First-principles data

Compound  Symmetry  Method  Result
CsTlSn2O3  P213  r2SCAN  magnetic moment 0.00 μB per atom
Sr10O(AsO4)6  P-6  HSE06  calculated least direct gap 3.48 eV; calculated band gap with spin-orbit coupling 3.48 eV